r2SCAN run on ZrFeCoAl [F-43m] finished: formation energy = -0.32 eV per atom
HSE06 run on thallium copper scandium sulfide (TlCuScS₃) [P2₁/m] finished: bandgap calculated with spin–orbit coupling (SOC) = 0.00 eV